Calculated properties

r2SCAN meta-GGA run on CaMgO4 (#148), P-1 chemical order, 50% hetero-pairs finished: hole effective mass m_h* harmonically averaged over directions = 1.970 m0, relative energy E_rel (reference: P21/c ordering) = 32.24 meV/atom
r2SCAN+rVV10 run on Ni3Ag3Ga2 (Pmmm) finished: electronic density of states near the Fermi level (within about 0.2 eV) = 0.399 states/eV per atom
PET-OMat-S (machine-learned potential) run on Gd2Cu2AlGa5 (#38) finished: K_0 = 77 GPa
DFT (PBEsol) run on ErPtO2 (#166), at the lattice parameters of ErNiO2 finished: net spin moment = 0.80 μB per atom
HSE06 hybrid DFT run on Rb2SiH6 (Fm-3m) finished: K_0 = 18 GPa
LAK run on LuGa2Al4P7 (Imm2), at 2 GPa finished: calculated E_g = 1.52 eV
OFR2 run on Au2Co2TeO6 (C2/m), on the lattice of Ag2Co2TeO6 finished: net spin moment = 0.55 μB per atom
DFT-LDA run on C12H8AgN5O3 (#5), at p = 4 GPa finished: hole effective mass m_h* harmonically averaged over directions = 3.247 m0
r2SCAN meta-GGA run on HfSn2 (#181) finished: calculated E_g = 0.00 eV
DFT (PBEsol) run on Sr3TiAl2O9 (#164) finished: volume per atom = 11.2 A^3/atom
DFT-LDA run on LiHfRh4Zn2 (P4/mmm) finished: electronic density of states near the Fermi level (within about 0.2 eV) = 0.537 states/eV per atom
PET-OMat-S (machine-learned potential) run on TaNb4Ru5 (#10) (remark: without LO-TO splitting) finished: top zone-centre optical mode = 234 cm⁻¹